Computed values

Crystal, Symmetry, Theory, Remark, Result
Y2SbS3, P-3m1, r²SCAN+rVV10, the crystal is unstable, energy to release solid elemental sulfur 1.74 eV per S atom
orthorhombic KCuHfS₃ (potassium copper hafnium sulfide), #63, r2SCAN, -, energy to release solid elemental sulfur 1.73 eV per S atom; weight loss as sulfur in the first decomposition step 4.2 %
triclinic Sb₂Si₃S₆, #2, r²SCAN+rVV10, the crystal is unstable, energy to release solid elemental sulfur 1.07 eV per S atom